DFT results

the reactant-side complex (MoOF₄ + Si(NH₂)(OSiH₃)₃ → MoO(NH₂)F₃ + SiF(OSiH₃)₃, gas phase) (singlet; second reactant: a molecular model of an amino group on oxide; surface modeled: silicon oxynitride) was studied in r2SCAN-D4//ωB97X-D3(BJ) (remark: not checked against measurements), where its relative enthalpy ΔH at 298 K (isolated reactants taken as zero) equals -86.3 kJ/mol.
the reactant complex of the gas-phase abstraction ZnCl2 + H → ZnCl + HCl (doublet) was studied in PBE0-D3(BJ)//ωB97X-D3(BJ) (remark: not checked against measurements), where its relative enthalpy ΔH at 298 K (isolated reactants taken as zero) equals -10.5 kJ/mol.
the pre-abstraction complex for NbF₅ + SiH₃ → NbF₄ + SiH₃F (gas phase) (calculated as a doublet) was studied in ωB97M-V//ωB97X-D3(BJ) (remark: not checked against measurements), where its relative enthalpy ΔH at 298 K (isolated reactants taken as zero) equals -12.4 kJ/mol.
the reactant complex of the gas-phase oxidative addition Rh(acac) + HI → RhH(acac)I (triplet; acac: acetylacetonate) was studied in PBE0-D3(BJ)//ωB97X-D3(BJ) (remark: not checked against measurements; a ground state's spin is unsure), where its relative enthalpy ΔH at 298 K (isolated reactants taken as zero) equals -77.5 kJ/mol.
Within r2SCAN-D4//ωB97X-D3(BJ), the product complex of the gas-phase ligand exchange ScCl3 + SiH2I2 → ScCl2I + SiH2ClI (singlet) (remark: not checked against measurements) is found to have a relative enthalpy ΔH at 298 K (isolated reactants taken as zero) of -68.5 kJ/mol.
an intermediate in the gas-phase exchange of ligands between HfI₄ and Al(CH₃)₂Cl to give HfClI₃ and Al(CH₃)₂I (spin multiplicity 1, containing both the breaking and the forming bonds) was studied in ωB97M-V//ωB97X-D3(BJ) (remark: not checked against measurements), where its relative enthalpy ΔH at 298 K (isolated reactants taken as zero) equals -74.0 kJ/mol.
Within PBE0-D3(BJ)//ωB97X-D3(BJ), the prereaction complex for gas-phase formation of Hf(OOH)Cl₃ and HCl from HfCl₄ and H₂O₂ by protonolysis (in the singlet electronic state) (remark: not checked against measurements) is found to have a relative enthalpy ΔH at 298 K (isolated reactants taken as zero) of -57.8 kJ/mol.
the product complex for the gas-phase ligand-exchange reaction AlF₃ + AlI₃ → AlF₂I + AlFI₂ (in the singlet electronic state) was studied in ωB97M-V//ωB97X-D3(BJ) (remark: not checked against measurements), where its relative enthalpy ΔH at 298 K (isolated reactants taken as zero) equals -181.4 kJ/mol.
the pre-abstraction complex for MoO₂Br₂ + SiCl₃ → MoO₂Br + SiBrCl₃ (gas phase) (calculated as a doublet) was studied in ωB97M-V//ωB97X-D3(BJ) (remark: not checked against measurements), where its relative enthalpy ΔH at 298 K (isolated reactants taken as zero) equals -19.9 kJ/mol.
the product complex of the gas-phase ligand exchange MoOF4 + AlH(CH3)2 → MoH(O)F3 + Al(CH3)2F (singlet) was studied in r2SCAN-D4//ωB97X-D3(BJ) (remark: not checked against measurements), where its relative enthalpy ΔH at 298 K (isolated reactants taken as zero) equals -179.2 kJ/mol.
the reactant complex of the gas-phase ligand exchange MoO2Br2 + SiH3N(CH3)2 → MoO2(N(CH3)2)Br + SiH3Br (singlet) was studied in r2SCAN-D4//ωB97X-D3(BJ) (remark: not checked against measurements), where its relative enthalpy ΔH at 298 K (isolated reactants taken as zero) equals -48.9 kJ/mol.
the reactant complex (RC) for the ligand-exchange reaction Pt(CH₂CHCH₂)₂ + Zn(C₂H₅)₂ → Pt(CH₂CHCH₂)(C₂H₅) + Zn(CH₂CHCH₂)(C₂H₅) in the gas phase (in the singlet electronic state) was studied in PBE0-D3(BJ)//ωB97X-D3(BJ) (remark: not checked against measurements), where its relative enthalpy ΔH at 298 K (isolated reactants taken as zero) equals -33.8 kJ/mol.
Within ωB97M-V//ωB97X-D3(BJ), the reactant complex of the gas-phase ligand exchange Ni(CH2CHCH2)Cp + Al(CH3)2Cl → NiCpCl + Al(CH2CHCH2)(CH3)2 (in the singlet electronic state) (remark: not checked against measurements; spin-contaminated) is found to have a relative enthalpy ΔH at 298 K (isolated reactants taken as zero) of -36.2 kJ/mol.
Within PW6B95-D3(BJ)//ωB97X-D3(BJ), the prereaction complex for gas-phase formation of IrF₅I and HF from IrF₆ and HI by protonolysis (quartet electronic state) (remark: not checked against measurements; strong spin-orbit coupling is left out) is found to have a relative enthalpy ΔH at 298 K (isolated reactants taken as zero) of -7.8 kJ/mol.
the reactant complex of the gas-phase protolysis BBr3 + N2H4 → BBr2NHNH2 + HBr (singlet) was studied in r2SCAN-D4//ωB97X-D3(BJ) (remark: not checked against measurements), where its relative enthalpy ΔH at 298 K (isolated reactants taken as zero) equals -138.5 kJ/mol.
an intermediate of the gas-phase ligand exchange Ti(N(CH3)2)4 + AlH(CH3)2 → TiH(N(CH3)2)3 + Al(N(CH3)2)(CH3)2 (spin multiplicity 1, containing both the breaking and the forming bonds) was studied in ωB97M-V//ωB97X-D3(BJ) (remark: not checked against measurements), where its relative enthalpy ΔH at 298 K (isolated reactants taken as zero) equals -129.1 kJ/mol.